First-principles data

formula & symmetry & method & result \\
\hline
SrGaPO & P63mc & r²SCAN & rms vibrational amplitude of strontium along a single axis at T = 0 K 0.042 Å; rms vibrational amplitude of gallium along a single axis at T = 0 K 0.041 Å; rms vibrational amplitude of phosphorus along a single axis at T = 0 K 0.049 Å; rms vibrational amplitude of oxygen along a single axis at T = 0 K 0.058 Å \\
ZnIn2SnSb4 & I-42m, #121 & r²SCAN+rVV10 & rms vibrational amplitude of zinc along a single axis at T = 0 K 0.051 Å; rms vibrational amplitude of indium along a single axis at T = 0 K 0.043 Å; rms vibrational amplitude of tin along a single axis at T = 0 K 0.041 Å; rms vibrational amplitude of antimony along a single axis at T = 0 K 0.041 Å \\
In2S3 & R-3 & r²SCAN & rms vibrational amplitude of indium along a single axis at T = 0 K 0.041 Å; rms vibrational amplitude of sulfur along a single axis at T = 0 K 0.052 Å \\
Cs2Cd(SeO3)2 & R-3m, #166 & r²SCAN & rms vibrational amplitude of cesium along a single axis at T = 0 K 0.045 Å; rms vibrational amplitude of cadmium along a single axis at T = 0 K 0.040 Å; rms vibrational amplitude of selenium along a single axis at T = 0 K 0.042 Å; rms vibrational amplitude of oxygen along a single axis at T = 0 K 0.067 Å \\
TmCrO3 & Pnma, #62 & r²SCAN+U & rms vibrational amplitude of thulium along a single axis at T = 0 K 0.030 Å; rms vibrational amplitude of chromium along a single axis at T = 0 K 0.034 Å; rms vibrational amplitude of oxygen along a single axis at T = 0 K 0.052 Å \\
Li2CeBr6 & P-31m & r²SCAN+rVV10 & rms vibrational amplitude of lithium along a single axis at T = 0 K 0.112 Å; rms vibrational amplitude of cerium along a single axis at T = 0 K 0.041 Å; rms vibrational amplitude of bromine along a single axis at T = 0 K 0.054 Å \\
BiZnInS4 & Imma, #74 & r²SCAN & rms vibrational amplitude of bismuth along a single axis at T = 0 K 0.037 Å; rms vibrational amplitude of zinc along a single axis at T = 0 K 0.050 Å; rms vibrational amplitude of indium along a single axis at T = 0 K 0.043 Å; rms vibrational amplitude of sulfur along a single axis at T = 0 K 0.053 Å \\
NiCrTiS4 & Imma, #74 & r²SCAN & rms vibrational amplitude of nickel along a single axis at T = 0 K 0.044 Å; rms vibrational amplitude of chromium along a single axis at T = 0 K 0.043 Å; rms vibrational amplitude of titanium along a single axis at T = 0 K 0.050 Å; rms vibrational amplitude of sulfur along a single axis at T = 0 K 0.048 Å \\
Sr4P2Se & Fd-3m, #227 & r²SCAN+rVV10 & rms vibrational amplitude of strontium along a single axis at T = 0 K 0.047 Å; rms vibrational amplitude of phosphorus along a single axis at T = 0 K 0.057 Å; rms vibrational amplitude of selenium along a single axis at T = 0 K 0.051 Å \\
SrAl2C2 & P-3m1, #164 & r²SCAN & rms vibrational amplitude of strontium along a single axis at T = 0 K 0.039 Å; rms vibrational amplitude of aluminum along a single axis at T = 0 K 0.045 Å; rms vibrational amplitude of carbon along a single axis at T = 0 K 0.055 Å \\
orthorhombic SiAs2 & - & r²SCAN+rVV10 & rms vibrational amplitude of silicon along a single axis at T = 0 K 0.050 Å; rms vibrational amplitude of arsenic along a single axis at T = 0 K 0.044 Å \\
CaP4O11 & P2_1/c, #14 & r²SCAN & rms vibrational amplitude of calcium along a single axis at T = 0 K 0.049 Å; rms vibrational amplitude of phosphorus along a single axis at T = 0 K 0.045 Å; rms vibrational amplitude of oxygen along a single axis at T = 0 K 0.066 Å \\
Ta12O29 & C2/m, #12 & r²SCAN & rms vibrational amplitude of tantalum along a single axis at T = 0 K 0.027 Å; rms vibrational amplitude of oxygen along a single axis at T = 0 K 0.058 Å \\
gamma''-NbNi3 & I4/mmm, #139 & r²SCAN & rms vibrational amplitude of niobium along a single axis at T = 0 K 0.033 Å; rms vibrational amplitude of nickel along a single axis at T = 0 K 0.040 Å \\
MgZr2N & R-3m & r²SCAN & rms vibrational amplitude of magnesium along a single axis at T = 0 K 0.061 Å; rms vibrational amplitude of zirconium along a single axis at T = 0 K 0.035 Å; rms vibrational amplitude of nitrogen along a single axis at T = 0 K 0.054 Å \\
BaAg2O4 & I4_1/a, #88 & r²SCAN & rms vibrational amplitude of silver along a single axis at T = 0 K 0.034 Å; rms vibrational amplitude of barium along a single axis at T = 0 K 0.037 Å; rms vibrational amplitude of oxygen along a single axis at T = 0 K 0.058 Å \\
BiPtScO6 & P4_2nm, #102 & r²SCAN & rms vibrational amplitude of bismuth along a single axis at T = 0 K 0.027 Å; rms vibrational amplitude of platinum along a single axis at T = 0 K 0.024 Å; rms vibrational amplitude of scandium along a single axis at T = 0 K 0.041 Å; rms vibrational amplitude of oxygen along a single axis at T = 0 K 0.057 Å \\
CaGa2O4 & Pna21 & r²SCAN & rms vibrational amplitude of calcium along a single axis at T = 0 K 0.050 Å; rms vibrational amplitude of gallium along a single axis at T = 0 K 0.039 Å; rms vibrational amplitude of oxygen along a single axis at T = 0 K 0.059 Å \\
Cu2MgO4 & I4_1/a, #88 & r²SCAN & rms vibrational amplitude of copper along a single axis at T = 0 K 0.036 Å; rms vibrational amplitude of magnesium along a single axis at T = 0 K 0.059 Å; rms vibrational amplitude of oxygen along a single axis at T = 0 K 0.053 Å \\
Ga3AlSb4 & P-43m, #215 & r²SCAN+rVV10 & rms vibrational amplitude of gallium along a single axis at T = 0 K 0.045 Å; rms vibrational amplitude of aluminum along a single axis at T = 0 K 0.054 Å; rms vibrational amplitude of antimony along a single axis at T = 0 K 0.039 Å \\
Fe4Al3Si & P4/mmm, #123 & r²SCAN & rms vibrational amplitude of iron along a single axis at T = 0 K 0.040 Å; rms vibrational amplitude of aluminum along a single axis at T = 0 K 0.047 Å; rms vibrational amplitude of silicon along a single axis at T = 0 K 0.044 Å \\
K4CdCl6 & R-3c, #167 & r²SCAN+rVV10 & rms vibrational amplitude of potassium along a single axis at T = 0 K 0.067 Å; rms vibrational amplitude of cadmium along a single axis at T = 0 K 0.044 Å; rms vibrational amplitude of chlorine along a single axis at T = 0 K 0.064 Å \\
NiRh2S4 & Fd-3m & r²SCAN & rms vibrational amplitude of nickel along a single axis at T = 0 K 0.042 Å; rms vibrational amplitude of rhodium along a single axis at T = 0 K 0.035 Å; rms vibrational amplitude of sulfur along a single axis at T = 0 K 0.046 Å \\
LaNiSb & F-43m & r²SCAN & rms vibrational amplitude of lanthanum along a single axis at T = 0 K 0.034 Å; rms vibrational amplitude of nickel along a single axis at T = 0 K 0.056 Å; rms vibrational amplitude of antimony along a single axis at T = 0 K 0.036 Å \\
Y2GeO4(CO3) & P-1, #2 & r²SCAN & rms vibrational amplitude of yttrium along a single axis at T = 0 K 0.036 Å; rms vibrational amplitude of germanium along a single axis at T = 0 K 0.034 Å; rms vibrational amplitude of carbon along a single axis at T = 0 K 0.050 Å; rms vibrational amplitude of oxygen along a single axis at T = 0 K 0.057 Å \\
GeIrTe & P2_1/c, #14 & r²SCAN & rms vibrational amplitude of germanium along a single axis at T = 0 K 0.036 Å; rms vibrational amplitude of iridium along a single axis at T = 0 K 0.026 Å; rms vibrational amplitude of tellurium along a single axis at T = 0 K 0.031 Å \\
Cu2ScInO4 & P-3m1, #164 & r²SCAN & rms vibrational amplitude of copper along a single axis at T = 0 K 0.051 Å; rms vibrational amplitude of scandium along a single axis at T = 0 K 0.043 Å; rms vibrational amplitude of indium along a single axis at T = 0 K 0.034 Å; rms vibrational amplitude of oxygen along a single axis at T = 0 K 0.053 Å \\
RuSi2 & Cmce, #64 & r²SCAN & rms vibrational amplitude of ruthenium along a single axis at T = 0 K 0.029 Å; rms vibrational amplitude of silicon along a single axis at T = 0 K 0.044 Å \\
Co2Te3O8 & C2/c, #15 & r²SCAN+U & rms vibrational amplitude of cobalt along a single axis at T = 0 K 0.042 Å; rms vibrational amplitude of tellurium along a single axis at T = 0 K 0.035 Å; rms vibrational amplitude of oxygen along a single axis at T = 0 K 0.060 Å \\
Cs3(B12H12)Br & R-3m, #166 & r²SCAN & rms vibrational amplitude of cesium along a single axis at T = 0 K 0.053 Å; rms vibrational amplitude of boron along a single axis at T = 0 K 0.066 Å; rms vibrational amplitude of hydrogen along a single axis at T = 0 K 0.138 Å; rms vibrational amplitude of bromine along a single axis at T = 0 K 0.057 Å \\
Hf5Sn4 & P63/mcm & r²SCAN & rms vibrational amplitude of hafnium along a single axis at T = 0 K 0.032 Å; rms vibrational amplitude of tin along a single axis at T = 0 K 0.034 Å \\
HfS2 & R-3m, #166 & r²SCAN+rVV10 & rms vibrational amplitude of hafnium along a single axis at T = 0 K 0.035 Å; rms vibrational amplitude of sulfur along a single axis at T = 0 K 0.049 Å \\